Simulation summary

Mo$_{2}$TiZrGe$_{2}$ (Pmn2$_{1}$)
functional: DFT (LDA)
remark: doubtful: it includes the strain energy of another functional's geometry
energy of mixing from ZrMoGe and TiMoGe in the Pnma structure: 13.22 meV/atom